First-principles data

Task: estimate the MS1 result for the Hf_Ta defect in LiCu2TaSe4 (P-42m) (sublattice concentration 1/4).
Answer: calculated width of the largest electronic gap close to E_F 1.704 eV and calculated energy of the lowest unoccupied state relative to the highest occupied state 0.000 eV